Simulation summary

r²SCAN+rVV10 run on anatase modification of TiO2, C2/c film in (112) orientation, strained +1% along both in-plane directions (remark: not checked against measurements) finished: deformation energy vs. the unstressed lattice = 5.3 meV per formula unit, average in-plane normal stress (positive in tension) = 2.4 GPa
LDA run on Y-doped rutile TiO2 with 2 Y replacing Ti and 1 O vacancy per 8 formula units, most stable configuration found, (001)-oriented film, -2% in-plane biaxial strain, C2 symmetry (remark: not checked against measurements; its symmetry isn't settled) finished: deformation energy vs. the unstressed lattice = 21.5 meV per formula unit, average in-plane normal stress (positive in tension) = -5.0 GPa
PBEsol run on rutile TiO2 with 2 Al for Ti and 1 O vacancy in 8 formula units, lowest arrangement found, (001) film clamped to the lattice of RuO2, space group Cm (remark: not checked against measurements) finished: deformation energy vs. the unstressed lattice = 18.9 meV per formula unit, average in-plane normal stress (positive in tension) = -5.7 GPa, biaxial epitaxial strain η (negative = compressive, positive = tensile) = -1.80 %
PBEsol run on KTaO3 (perovskite), (001) film at +2% biaxial strain, space group Amm2 (remark: not checked against measurements) finished: deformation energy vs. the unstressed lattice = 52.8 meV per formula unit, average in-plane normal stress (positive in tension) = 5.5 GPa